formula & symmetry & case & method & remark & result & observed \\
\hline
loss of one H atom from adsorbed CH$_{3}$C(CH$_{2}$)OH to the Co/Si-terminated CoSi$_{2}$(110) surface, leaving CH$_{3}$C(CH)OH* and H* & - & - & RPBE//rev-vdW-DF2 & not checked against measurements & ΔE of reaction with adsorbates at infinite separation 0.06 eV & - \\
LiLaSn$_{2}$ & Cmcm, no. 63 & r²SCAN geometry, c < a < b setting & DFT (PBEsol) & - & Sharvin conductance per unit area through the (111) plane 0.264 ×10¹⁵ S/m² & - \\
CH$_{4}$ adsorbed on GaN(0001) with OH on 3/4 of the top Ga atoms and H$_{2}$O on the remaining 1/4 & - & not dissociated, surface concentration 0.95E14 cm-2 & HSE06-D3//r²SCAN+rVV10 & not checked against measurements; the slab has an unscreened polarization field; the surface is metastable, as it has a lower form & adsorption energy E$_{ads}$ (negative = exothermic) -0.16 eV & - \\
gas-phase dissociation MoO2Cl(NEt2)⁻ → MoO2(NEt2) + Cl⁻ & - & - & ωB97M-V//ωB97X-D3(BJ) & not checked against measurements & ΔE$_{diss}$(0 K) 2.48 eV & - \\
a-In–Ga–Zn–O with cation ratio In:Ga:Zn = 1:2:1 & - & O atom (neighbours Ga at 1.83 Å (which has 5 O), Ga at 1.88 Å (4 O), In at 2.14 Å (6 O); 2.69 Å from the defect) at interstitial H (charge -1; as H on metal; nearest metals Zn at 1.7 Å, Ga at 1.9 Å, Zn at 2.6 Å, Ga at 2.9 Å and In at 3.0 Å) & HSE06 ΔSCF on r²SCAN geometries & not checked against measurements; a learned potential made the glass; usually not the lowest form at this charge; includes a lasting rearrangement of the glass; without the cell's charged background, about 0.2 eV higher per unit of positive charge & ΔE$_{B}$(O 1s) with respect to the pristine-film O average -0.84 eV & - \\
RuSi & Pm$\bar{3}$m, no. 221 & randomly distributed Si vacancies, c = 11.8/100 per lattice site, or 24% relative to Si sites only & DFT (PBEsol) & - & typical nearest-neighbor distance d(Si–Si) 2.82 Å; typical nearest-neighbor distance from Si to Ru 2.41 Å; typical nearest-neighbor distance d(Ru–Ru) 2.81 Å & - \\
orthorhombic WP$_{2}$ & - & - & RPBE//rev-vdW-DF2 & not checked against measurements & ΔH$_{f}$(298 K) from W(s) and P(s, black), harmonic approximation -0.370 eV atom⁻¹ & - \\
the reaction SiCl(CH3)3* → SiCl(CH3)2* + CH3* on Ir(111) & - & - & RPBE//rev-vdW-DF2 & a lower path, on which other bonds change too, may exist; the reactant is unbound in this method, so this means little & forward activation barrier from the adsorbed reactant 1.53 eV & - \\
Sc–Kr pair (neutral atoms, isolated) & - & lowest-energy electronic solution found, vs. two non-interacting atoms & scalar-relativistic CCSD(T) & not checked against measurements & interaction potential at an internuclear distance of 1.5 Å 22.60 eV; interaction potential at an internuclear distance of 1.6 Å 16.02 eV; interaction potential at an internuclear distance of 1.8 Å 7.986 eV; interaction potential at an internuclear distance of 2 Å 3.978 eV; interaction potential at an internuclear distance of 2.2 Å 2.028 eV; interaction potential at an internuclear distance of 2.4 Å 1.076 eV & - \\
free-standing (100) slab of tetragonal (P42/nmc) ZrO$_{2}$ with 8 cation layers & - & hkl in the 3.6 × 3.6 × 5.2 Å cell setting, 1×2 surface supercell, pristine surfaces & r²SCAN+rVV10 & not checked against measurements; it may have no barrier to the lower form; only metastable; the k-mesh can miss a band edge & surface ionization potential on the side where the vacuum level lies higher 6.17 eV; depth of the valence band maximum below the lower of the two surface vacuum levels 5.76 eV; electron affinity of the surface with the higher vacuum level 2.67 eV; EA (lower-vacuum-level face) 2.25 eV; theoretical VBM–CBM gap (counting any surface states) 3.51 eV & - \\
(2×1)-reconstructed silicon (100) surface with one chlorine atom bonded to each dimer atom & - & one impact of a neutral 35 eV Ar atom, incident along the normal, aimed at a point 0.1 Å from the highest atom, which is Cl, on a line that passes 0.10 Å from Cl 1.9 Å above the top and 0.67 Å from Si at the top, slab at 0 K, at the moment of the greatest force on the projectile & RPBE on r²SCAN geometries & not checked against measurements; one trajectory, not a mean & system potential energy measured from that of the unperturbed target and the free projectile 18.80 eV & - \\
MeOH adsorbed on TiN(111), with a full layer of O in the places of the next N, and H on one O in three & - & not dissociated, surface concentration 1.08E14 cm-2 & r²SCAN+rVV10 & an idealized termination & d$_{min}$(H···O) for O-H···O hydrogen bonds donated by the surface 1.64 Å; largest change in O-H bond length on adsorption 0.018 Å; largest change in C-O bond length on adsorption 0.009 Å; largest change in C-H bond length on adsorption -0.001 Å & - \\
aqueous reaction Si(NH$_{2}$)F$_{2}$-N(SiH$_{3}$)$_{2}$ + OH⁻ (Si–N scission, SiN_x cluster model) & - & 3 extra explicit H2O, [etchant] = 1 M, associative pathway & r²SCAN-D4/SMD//B3LYP-D4 & this method missed its lab check; in ωB97M-V/SMD it lies below a neighboring minimum, so is no barrier from that side & G(TS4) − G(separated reactants) for H transfer at 25 °C -13.3 kJ/mol & - \\
an isolated pair of neutral Xe and Hg atoms & - & lowest electronic state found, relative to the separate atoms & scalar-relativistic r²SCAN & not checked against measurements & interaction potential at an internuclear distance of 1.5 Å 48.11 eV; interaction potential at an internuclear distance of 1.6 Å 33.38 eV; interaction potential at an internuclear distance of 1.8 Å 16.58 eV; interaction potential at an internuclear distance of 2 Å 8.560 eV; interaction potential at an internuclear distance of 2.2 Å 4.576 eV; interaction potential at an internuclear distance of 2.4 Å 2.499 eV & - \\
orthorhombic Pca2_1 ZrO$_{2}$ with Al and Ce on 6.25% and 3.12% of the cation sites and compensating V_O on 1.56% of the O sites & - & zero pressure, one Zr$_{29}$Al$_{2}$CeO$_{63}$ SQS & r2SCAN meta-GGA & - & one third of the trace of the static dielectric tensor at fixed strain 27.7; static relative permittivity ε$_{r}$ along the long axis a at constant strain 22.1; static dielectric constant along b at fixed strain 29.0; polar-axis (c) static dielectric constant, strain-clamped 32.1 & - \\
Ni$_{2}$Si (011) surface & Pnma, no. 62 & outer planes as cut: Ni2/Si2/Si2/Ni2 at depths of 0.0/0.2/1.1/1.2 Å, axes: 5.0 × 3.7 × 7.0 Å & optB88-vdW//rev-vdW-DF2 & not checked against measurements & work function 5.10 eV & Ni2Si (Pnma): work function = 4.9 eV \\
substitutional F at the O site in amorphous InGaZnO$_{4}$ & - & O site originally coordinated by Ga (1.84 Å), Zn (1.96 Å) and In (2.19 Å) & HSE06 (relaxed in HSE06) & a learned potential made the glass; not checked against measurements; one site in one model & (1+/1-) thermodynamic transition level below the conduction band edge -1.24 eV & - \\
gas-phase dissociative ionization e⁻ + AlCl2(NMe2) → AlCl2⁺ + NMe2 + 2 e⁻ & - & - & r²SCAN-D4//ωB97X-D3(BJ) & not checked against measurements & 0 K thermochemical limit for the reaction 11.64 eV & - \\
the transition state in the aqueous cleavage of the Si-Cl bond of Si(SiH3)3-Cl (a cluster model of silicon after a halogen's etch) by OH⁻ & - & 3 further explicit waters, etchant at 1 mol/L, direct path with no adduct; at this point: Si-O forms, Si-Cl breaks and 2 H transfers & B3LYP-D4/C-PCM & - & Si–Cl distance to the leaving group 2.184 Å; magnitude of the unstable-mode frequency 762 cm^-1; internuclear distance of the nascent Si–O bond 2.647 Å; angle between the incoming and leaving groups at the reaction center 177 ° & - \\
C5H5N adsorbed on clean Ru(0001) & - & not dissociated, surface concentration 0.99E14 cm-2 & vdW-DF2 & - & closest bonding distance of adsorbate N to surface Ru 2.22 Å & - \\
hydroxylated monoclinic HfO2(-111), with 2.3 terminal OH and 2.3 bridging OH per nm² & - & intact adsorbed hexafluoroacetylacetone (enol), coverage 0.76 per nm² & r²SCAN on r²SCAN+rVV10 geometries & at best metastable, as a reacted form is lower; a bond of the surface opens & adsorption-induced vacuum level shift ΔE$_{vac}$ (relative to the surface without adsorbate) -0.24 eV & - \\
gas-phase reaction Ge(dmap)2 + H2O → Ge(OH)(dmap) + Hdmap & - & dmap: 1-dimethylamino-2-propoxo & ωB97M-V//PBE0-D3(BJ) & not checked against measurements & reaction enthalpy at 298 K 26.8 kJ/mol; reaction Gibbs energy, Δ$_{r}$G, at T = 298 K and p = 1 bar 11 kJ/mol; reaction Gibbs energy, Δ$_{r}$G, at T = 500 K and p = 1 bar -1 kJ/mol; reaction Gibbs energy, Δ$_{r}$G, at T = 700 K and p = 1 bar -13 kJ/mol & - \\
H–Ir pair (neutral atoms, isolated) & - & lowest state found, φ defined by V(r) = (Z_1Z_2e²/4πε_0r)φ(r) & scalar-relativistic r²SCAN & not checked against measurements; lacks spin-orbit coupling, which matters here & screening function χ at an internuclear separation of 1 Å 0.00438; screening function χ at an internuclear separation of 1.1 Å 0.00103; screening function χ at an internuclear separation of 1.2 Å -0.00134; screening function χ at an internuclear separation of 1.3 Å -0.00296 & - \\
protolytic equilibrium [PbF$_{2}$(H$_{2}$O)] ⇌ [PbF$_{2}$(OH)]⁻ + H⁺ in aqueous medium & - & - & ωB97M-V/C-PCM//B3LYP-D4 with no outer waters and a literature proton hydration energy & the same calculation in ωB97M-V/SMD missed its lab check & acid dissociation constant (pKa) at 25 °C 7.6 & - \\